Calculated properties

Within r2SCAN+rVV10, HgBe₄Ta₂Hf₁₀Si₈Te₄ (Cmmm) is found to have an elongation of the equilibrium shape of 1.04, a flatness of the equilibrium shape of 8.35, a share of the equilibrium shape on its main form of face of 81 %, a mean surface energy of the equilibrium shape of 0.43 J/m² and a sphericity of the equilibrium shape of 0.48.
Al₁₂Mn₅Eu₂ (R3̄m) was studied in r2SCAN, where its elongation of the equilibrium shape equals 1, its flatness of the equilibrium shape equals 1.07, its share of the equilibrium shape on its main form of face equals 38 %, its mean surface energy of the equilibrium shape equals 1.25 J/m², its formation energy of a 5 nm particle equals -0.151 eV per atom and its sphericity of the equilibrium shape equals 0.96.
HfGdKO₄ (Cmcm) was studied in r2SCAN, where its elongation of the equilibrium shape equals 1, its flatness of the equilibrium shape equals 1.14, its share of the equilibrium shape on its main form of face equals 34 %, its mean surface energy of the equilibrium shape equals 1.05 J/m², its formation energy of a 5 nm particle equals -3.225 eV per atom and its sphericity of the equilibrium shape equals 0.89.
Within r2SCAN, In2Mo3O12 (Pbcn) is found to have an elongation of the equilibrium shape of 1.06, a flatness of the equilibrium shape of 1.24, a share of the equilibrium shape on its main form of face of 37 %, a mean surface energy of the equilibrium shape of 0.52 J/m², a formation energy of a 5 nm particle of -1.962 eV per atom and a sphericity of the equilibrium shape of 0.89.
Within r2SCAN, NaTa11B4Bi2 (Pmm2) is found to have an elongation of the equilibrium shape of 1.09, a flatness of the equilibrium shape of 5.78, a share of the equilibrium shape on its main form of face of 76 %, a mean surface energy of the equilibrium shape of 0.71 J/m², a formation energy of a 5 nm particle of -0.229 eV per atom and a sphericity of the equilibrium shape of 0.56.
AlMn₄V₃ (Pmmm) was studied in r2SCAN, where its elongation of the equilibrium shape equals 1.05, its flatness of the equilibrium shape equals 1.01, its mean surface energy of the equilibrium shape equals 2.10 J/m², its formation energy of a 5 nm particle equals -0.063 eV per atom and its sphericity of the equilibrium shape equals 0.95.
bismuth dioxide (BiO₂) (C2/c) was studied in r2SCAN, where its elongation of the equilibrium shape equals 1.25, its flatness of the equilibrium shape equals 1.05, its share of the equilibrium shape on its main form of face equals 32 %, its mean surface energy of the equilibrium shape equals 0.73 J/m², its formation energy of a 5 nm particle equals -1.015 eV per atom and its sphericity of the equilibrium shape equals 0.92.
B2 MnNi (Pm-3m) was studied in r2SCAN, where its elongation of the equilibrium shape equals 1, its flatness of the equilibrium shape equals 1, its mean surface energy of the equilibrium shape equals 2.11 J/m², its formation energy of a 5 nm particle equals -0.087 eV per atom and its sphericity of the equilibrium shape equals 0.96.
In experiments on AlO(OH) (boehmite, Cmcm), the mean surface energy is 0.5 J/m² (surface enthalpy). alpha-aluminium oxyhydroxide was studied in r2SCAN, where its elongation of the equilibrium shape equals 1.15, its flatness of the equilibrium shape equals 1.43, its share of the equilibrium shape on its main form of face equals 41 %, its mean surface energy of the equilibrium shape equals 1.04 J/m², its formation energy of a 5 nm particle equals -2.431 eV per atom and its sphericity of the equilibrium shape equals 0.87.
Within r2SCAN+rVV10, Ba6Ti4O13(O2) (P4/nmm) is found to have an elongation of the equilibrium shape of 1, a share of the equilibrium shape on its main form of face of 56 % and a mean surface energy of the equilibrium shape of 0.82 J/m².
Tl2InTi15O12Te6 (Amm2) was studied in r2SCAN, where its elongation of the equilibrium shape equals 1, its flatness of the equilibrium shape equals 4.73, its share of the equilibrium shape on its main form of face equals 67 %, its mean surface energy of the equilibrium shape equals 0.36 J/m², its formation energy of a 5 nm particle equals -1.975 eV per atom and its sphericity of the equilibrium shape equals 0.63.
BiGd₃O₃ (C2/m) was studied in r2SCAN, where its elongation of the equilibrium shape equals 1.02, its flatness of the equilibrium shape equals 1.15, its share of the equilibrium shape on its main form of face equals 42 %, its mean surface energy of the equilibrium shape equals 0.77 J/m², its formation energy of a 5 nm particle equals -2.836 eV per atom and its sphericity of the equilibrium shape equals 0.90.
Within r2SCAN, ZrBa₂O₃ (Immm) is found to have an elongation of the equilibrium shape of 1.34, a flatness of the equilibrium shape of 1.27, a share of the equilibrium shape on its main form of face of 43 %, a mean surface energy of the equilibrium shape of 0.65 J/m², a formation energy of a 5 nm particle of -2.766 eV per atom and a sphericity of the equilibrium shape of 0.85.
Within r2SCAN, Hf3GaC2 (P63/mmc) is found to have an elongation of the equilibrium shape of 1.14, a flatness of the equilibrium shape of 1, a share of the equilibrium shape on its main form of face of 46 %, a mean surface energy of the equilibrium shape of 2.26 J/m², a formation energy of a 5 nm particle of -0.679 eV per atom and a sphericity of the equilibrium shape of 0.92.
BeCaSi₂S₆ (P4/nbm) was studied in r2SCAN+rVV10, where its elongation of the equilibrium shape equals 2.9, its flatness of the equilibrium shape equals 1, its share of the equilibrium shape on its main form of face equals 69 %, its mean surface energy of the equilibrium shape equals 0.40 J/m², its formation energy of a 5 nm particle equals -1.098 eV per atom and its sphericity of the equilibrium shape equals 0.78.
Hf2TiC2 (C2/m) was studied in r2SCAN, where its elongation of the equilibrium shape equals 1.09, its flatness of the equilibrium shape equals 1.02, its share of the equilibrium shape on its main form of face equals 35 %, its mean surface energy of the equilibrium shape equals 2.01 J/m², its formation energy of a 5 nm particle equals -0.620 eV per atom and its sphericity of the equilibrium shape equals 0.84.
Within r2SCAN, Hf₆Ba₈O₁₉ (P4/nmm) is found to have an elongation of the equilibrium shape of 1, a flatness of the equilibrium shape of 3.98, a share of the equilibrium shape on its main form of face of 67 %, a mean surface energy of the equilibrium shape of 0.53 J/m², a formation energy of a 5 nm particle of -3.383 eV per atom and a sphericity of the equilibrium shape of 0.64.
TlHg₂Ca₄KC₁₆ (C2/m) was studied in r2SCAN+rVV10, where its elongation of the equilibrium shape equals 1.15, its flatness of the equilibrium shape equals 4.78, its share of the equilibrium shape on its main form of face equals 72 %, its mean surface energy of the equilibrium shape equals 0.71 J/m², its formation energy of a 5 nm particle equals -0.014 eV per atom and its sphericity of the equilibrium shape equals 0.61.
Within r2SCAN, Ti₃O (P312) is found to have an elongation of the equilibrium shape of 1, a flatness of the equilibrium shape of 1.07, a share of the equilibrium shape on its main form of face of 50 %, a mean surface energy of the equilibrium shape of 2.08 J/m², a formation energy of a 5 nm particle of -1.294 eV per atom and a sphericity of the equilibrium shape of 0.93.
Within r2SCAN, Ga₂Sr₃O₆ (I4/mmm) is found to have an elongation of the equilibrium shape of 1, a flatness of the equilibrium shape of 1.16, a share of the equilibrium shape on its main form of face of 36 %, a mean surface energy of the equilibrium shape of 0.91 J/m², a formation energy of a 5 nm particle of -2.548 eV per atom and a sphericity of the equilibrium shape of 0.91.
Within r2SCAN+rVV10, MgSb₂ (Immm) is found to have an elongation of the equilibrium shape of 1.11, a flatness of the equilibrium shape of 1.07, a share of the equilibrium shape on its main form of face of 38 %, a mean surface energy of the equilibrium shape of 0.44 J/m² and a formation energy of a 5 nm particle of -0.041 eV per atom.
CsTa28Nb16Bi8 (Cmmm) was studied in r2SCAN, where its elongation of the equilibrium shape equals 1.05, its flatness of the equilibrium shape equals 11.98, its share of the equilibrium shape on its main form of face equals 87 %, its mean surface energy of the equilibrium shape equals 0.33 J/m² and its sphericity of the equilibrium shape equals 0.39.
KHf2Se4 (P21/m) was studied in r2SCAN+rVV10, where its elongation of the equilibrium shape equals 1.02, its flatness of the equilibrium shape equals 1.44, its share of the equilibrium shape on its main form of face equals 34 %, its mean surface energy of the equilibrium shape equals 0.46 J/m², its formation energy of a 5 nm particle equals -1.469 eV per atom and its sphericity of the equilibrium shape equals 0.87.
Within r2SCAN, Mo₇Hf₂Y₂O₂₈ (C2/c) is found to have an elongation of the equilibrium shape of 1.13, a share of the equilibrium shape on its main form of face of 22 %, a mean surface energy of the equilibrium shape of 0.61 J/m², a formation energy of a 5 nm particle of -2.551 eV per atom and a sphericity of the equilibrium shape of 0.93.
Within r2SCAN, Ta₇Li₂C₆N₂ (C2/m) is found to have an elongation of the equilibrium shape of 1.11, a flatness of the equilibrium shape of 2.62, a share of the equilibrium shape on its main form of face of 55 %, a mean surface energy of the equilibrium shape of 1.00 J/m², a formation energy of a 5 nm particle of -0.604 eV per atom and a sphericity of the equilibrium shape of 0.71.
KBa2IrO6 (P21/c) was studied in r2SCAN+rVV10, where its elongation of the equilibrium shape equals 1.07, its flatness of the equilibrium shape equals 1.04, its share of the equilibrium shape on its main form of face equals 36 %, its mean surface energy of the equilibrium shape equals 0.76 J/m², its formation energy of a 5 nm particle equals -1.855 eV per atom and its sphericity of the equilibrium shape equals 0.93.
Within r2SCAN+U, Ti₃MnO₈ (Cmmm) is found to have an elongation of the equilibrium shape of 1.64, a flatness of the equilibrium shape of 1.09, a share of the equilibrium shape on its main form of face of 35 %, a mean surface energy of the equilibrium shape of 1.03 J/m² and a formation energy of a 5 nm particle of -2.826 eV per atom.
Within r2SCAN, CsSi₂₇Sb₃ (Cmmm) is found to have an elongation of the equilibrium shape of 1.06, a flatness of the equilibrium shape of 4.66, a share of the equilibrium shape on its main form of face of 72 %, a mean surface energy of the equilibrium shape of 0.52 J/m², a formation energy of a 5 nm particle of 0.113 eV per atom and a sphericity of the equilibrium shape of 0.62.
Within r2SCAN+rVV10, Y₂LiKGe₂S₆ (P2₁/m) is found to have an elongation of the equilibrium shape of 1.59, a flatness of the equilibrium shape of 1.56, a share of the equilibrium shape on its main form of face of 45 %, a mean surface energy of the equilibrium shape of 0.34 J/m², a formation energy of a 5 nm particle of -1.424 eV per atom and a sphericity of the equilibrium shape of 0.81.
Within r2SCAN+U, Sr8Ti7O20(O2)2 (P-1) is found to have an elongation of the equilibrium shape of 1.09, a flatness of the equilibrium shape of 2.11, a share of the equilibrium shape on its main form of face of 54 %, a mean surface energy of the equilibrium shape of 0.86 J/m², a formation energy of a 5 nm particle of -3.153 eV per atom and a sphericity of the equilibrium shape of 0.77.
Within r2SCAN, Mo₆SnSe₈ Chevrel phase is found to have an elongation of the equilibrium shape of 1, a flatness of the equilibrium shape of 1, a share of the equilibrium shape on its main form of face of 72 %, a mean surface energy of the equilibrium shape of 0.34 J/m², a formation energy of a 5 nm particle of -0.510 eV per atom and a sphericity of the equilibrium shape of 0.88.
Within r2SCAN, Ti₂₄N₃₁ (C2/m) is found to have an elongation of the equilibrium shape of 1.19, a flatness of the equilibrium shape of 9.75, a share of the equilibrium shape on its main form of face of 84 %, a mean surface energy of the equilibrium shape of 0.28 J/m² and a sphericity of the equilibrium shape of 0.42.